DFT results

When the gas-phase reaction RuCl4 → RuCl3 + Cl is calculated with a collision-limit estimate on r²SCAN-D4//PBE0-D3(BJ) with Lindemann falloff (remark: not checked against measurements; a ground state's spin is unsure; the products need a change of spin), the log10(k_max / s⁻¹) at 300 °C in 100 Pa N₂, with k_max an upper bound on the rate constant is -7.9.
We ran a collision-limit estimate on PBE0-D3(BJ) with Lindemann falloff on the gas-phase reaction CH3CHNC(CH3)NC(CH2)CH3 → CH3C(CH2)NCCH3 + CH3CHN (remark: not checked against measurements) and found that its log10(k_max / s⁻¹) at 300 °C in 100 Pa N₂, with k_max an upper bound on the rate constant is -9.2.